Simulation summary

* ZnO, layered hexagonal, buckling suppressed by constraint, Cd dopant on 25% of cation sites, epitaxially strained to the (0001) plane of the wurtzite phase at +1% biaxial strain, single Zn₃₆Cd₁₂O₄₈ SQS: HSE06 on r2SCAN+rVV10 geometries (remark: this method missed its lab check) calculated band-gap energy (counting any defect levels) 2.30 eV
* layered hexagonal (held flat) GaN with Mg on 4.17% of the cation sites and Ta on 2.08% of the cation sites, stress-free, one quasi-random Ga45Mg2TaN48 cell: r²SCAN (remark: the same calculation in HSE06 missed its lab check) calculated band-gap energy (counting any defect levels) 1.82 eV
* rock salt AlN with P on 4.17% of the anion sites, stress-free, Al48P2N46 cell: HSE06 on r2SCAN+rVV10 geometries (remark: this method missed its lab check) calculated band-gap energy (counting any defect levels) 3.74 eV
* wurtzite AlN with Ca on 16.7% of the cation sites and Hf on 16.7% of the cation sites, (0001) film at +2% biaxial strain, one quasi-random Al32Ca8Hf8N48 cell, uniform polarization reversal through the layered hexagonal structure: HSE06 on r2SCAN+rVV10 geometries calculated band-gap energy (at the transition state) 1.86 eV
* (Zn, Ti) co-doped layered hexagonal GaN with 8.33% Zn and 8.33% Ti on the cation sites, layers held flat, epitaxially strained to the (0001) plane of the wurtzite phase at +2% biaxial strain, single Ga₄₀Zn₄Ti₄N₄₈ SQS: r2SCAN+rVV10 (remark: the same calculation in HSE06 missed its lab check) calculated band-gap energy (counting any defect levels) 1.89 eV
* ZnCl₂/HfS₂ bilayer with CdI₂-type ZnCl₂ over HfS₂, antiparallel, in AbC AcB stacking, stacking listed bottom to top, anions in uppercase, layers strained to a common in-plane lattice constant: optB86b-vdW (remark: not checked against measurements) calculated band-gap energy 1.08 eV
* a bilayer of GaSe-type Ga2SSe (S-Ga-Ga-Se from the bottom) on ZrS2 in AbC AccA stacking, sites lettered from the bottom, anions in capitals, strained to a common lattice: LDA (remark: not checked against measurements) calculated band-gap energy 0.65 eV
* tetragonal (P42/nmc) ZrO2 with Ga on 6.25% of the cation sites and compensating vacancies on 1.56% of the O sites, clamped to the polar phase's (111) plane at +1% biaxial strain, in its own lowest orientation, one quasi-random Zr30Ga2O63 cell: PBEsol (remark: not checked against measurements) calculated band-gap energy (counting any defect levels) 3.95 eV
* perovskite CaTiO3 with 2 Sr for Ca and 2 Zr for Ti in 8 formula units, one quasi-random cell, stress-free, space group Cc: r2SCAN+rVV10 (remark: not checked against measurements) calculated band-gap energy 3.08 eV
* HfO₂ in the antipolar Pbca structure with a cation-site Ti doping level of 12.5%, Hf₂₈Ti₄O₆₄ SQS supercell, one configuration, matched to the polar phase's (111) plane at 0% biaxial strain, own lowest-energy orientation: HSE06 on r2SCAN+rVV10 geometries (remark: not checked against measurements) calculated band-gap energy (counting any defect levels) 4.59 eV
* antipolar orthorhombic (Pbca) Hf0.5Zr0.5O2 with Ce on 12.5% of the cation sites, clamped to the polar phase's (111) plane at +2% biaxial strain, in its own lowest orientation, one quasi-random Hf14Zr14Ce4O64 cell: HSE06 on r2SCAN+rVV10 geometries (remark: not checked against measurements) calculated band-gap energy (counting any defect levels) 3.82 eV
* polar o-ZrO₂ co-doped on the cation sublattice with Ca (3.12%) and Nb (6.25%), stress-free, one Zr₂₉Nb₂CaO₆₄ SQS, homogeneous ferroelectric reversal, oxygen shifting across the cation planes via the Pbcm phase: HSE06 on r2SCAN+rVV10 geometries calculated band-gap energy (at the transition state) 4.75 eV
* O-deficient orthorhombic Pca2_1 ZrO₂ with uncompensated vacancies on 3.12% of the O sites, (001) film at -2% biaxial strain, Zr32O62 cell, lowest unconstrained path found for polarization reversal in 32 formula units: HSE06 on r2SCAN+rVV10 geometries calculated band-gap energy (at the transition state) 2.37 eV
* wurtzite ZnO with Ti on 4.17% of the cation sites and compensating vacancies on 4.17% of the cation sites, stress-free, one quasi-random Zn44Ti2O48 cell, lowest unconstrained path found for polarization reversal in 48 formula units: HSE06 on r2SCAN+rVV10 geometries calculated band-gap energy (at the transition state) 2.63 eV
* ZnO, layered hexagonal, buckling suppressed by constraint, Ca dopant on 8.33% of cation sites, epitaxially strained to the (0001) plane of the wurtzite phase at 0% biaxial strain, single Zn₄₄Ca₄O₄₈ SQS: HSE06 on r2SCAN+rVV10 geometries (remark: this method missed its lab check) calculated band-gap energy (counting any defect levels) 3.09 eV
* O-deficient orthorhombic Pca2_1 HfO₂ with uncompensated vacancies on 3.12% of the O sites, (001) film, in-plane strain +2% (biaxial), Hf₃₂O₆₂ cell, uniform P → −P via Pbcm, O ions crossing cation planes: HSE06 on r2SCAN+rVV10 geometries calculated band-gap energy (at the transition state) 2.44 eV
* parallel heterobilayer of MgBr₂ on SnSe₂ with AbC BcA stacking, stacking listed bottom to top, anions in uppercase, layers strained to a common in-plane lattice constant: rev-vdW-DF2 (remark: not checked against measurements) calculated band-gap energy 0.68 eV
* HfO₂:(Y,H) in the polar Pca2₁ phase, 3.12% cation-site Y and 1.56% anion-site H, zero external stress, random alloy modelled by one Hf₃₁YO₆₃H SQS: HSE06 on r2SCAN+rVV10 geometries (remark: not checked against measurements) calculated band-gap energy (counting any defect levels) 5.99 eV
* polar orthorhombic (Pca21) Hf0.5Zr0.5O2, (011) film at +3% biaxial strain, one quasi-random Hf16Zr16O64 cell, uniform polarization reversal through the tetragonal structure: HSE06 on r2SCAN+rVV10 geometries (remark: the tetragonal structure is distorted) calculated band-gap energy (at the transition state) 6.06 eV
* polar o-ZrO₂ co-doped on the cation sublattice with Sc (6.25%) and W (3.12%), zero stress, one Zr₂₉Sc₂WO₆₄ SQS supercell, best unconstrained minimum-energy path found for switching 32 f.u.: HSE06 on r2SCAN+rVV10 geometries calculated band-gap energy (at the transition state) 4.44 eV
* layered hexagonal (held flat) AlN with Ca on 8.33% of the cation sites and Zr on 8.33% of the cation sites, clamped to the wurtzite phase's (0001) plane at +3% biaxial strain, one quasi-random Al40Ca4Zr4N48 cell: HSE06 on r2SCAN+rVV10 geometries (remark: this method missed its lab check) calculated band-gap energy (counting any defect levels) 2.67 eV
* HfO₂:(La,H) in the polar Pca2₁ phase, 6.25% cation-site La and 3.12% anion-site H, zero external stress, random alloy modelled by one Hf₃₀La₂O₆₂H₂ SQS: HSE06 (remark: not checked against measurements) calculated band-gap energy (counting any defect levels) 5.82 eV
* Tm-substituted m-phase Hf₀.₅Zr₀.₅O₂ (P21/c) with a Tm cation fraction of 6.25% and a compensating O-vacancy fraction of 1.56%, zero external stress, random alloy modelled by one Hf₁₅Zr₁₅Tm₂O₆₃ SQS: LDA (remark: not checked against measurements; 4f levels left out) calculated band-gap energy (counting any defect levels) 3.59 eV
* polar orthorhombic (Pca21) HfO2 with Y on 9.38% of the cation sites and V on 9.38% of the cation sites, stress-free, one quasi-random Hf26Y3V3O64 cell: HSE06 (remark: not checked against measurements; the polar phase is strongly distorted) calculated band-gap energy (counting any defect levels) 3.73 eV